Calculated properties

compound	system	functional	remark	core-level N 1s binding-energy shift (relative to N bonded to 2 C and Zr in gaseous Zr(NEt2)4) [eV]
α-cristobalite SiO2(101) slab with single (Q3) silanols at a coverage of 4.9 nm⁻²	N atom (in C16H42N4Zr; bonded to H, 2 C and Zr) of reacted Zr(NEt2)4 (turned into C16H42N4Zr (with H2 from the slab, on O)), θ = 0.61 nm⁻²	PBEsol ΔSCF on r2SCAN+rVV10 geometries	not checked against measurements; other products may be lower	2.99